Computed values

formula	case	functional	remark	segregation energy from the sixth atomic layer to an adatom's place (negative if favourable) [eV]	segregation energy from the sixth atomic layer to the top atomic layer (a site that bears an adatom) (negative if favourable) [eV]	segregation energy from the sixth atomic layer to the top atomic layer (a threefold site) (negative if favourable) [eV]	total-energy difference E_2nd layer − E_6th layer [eV]	energy change on moving the atom from the sixth layer to the third layer [eV]
clean germanium (111) surface with a 2×2 array of adatoms	neutral B atom on Ge's site, 1.66 nm² supercell	rev-vdW-DF2//r2SCAN+rVV10	r2SCAN+rVV10 missed its lab check	1.38	1.09	0.62	-0.03	-0.14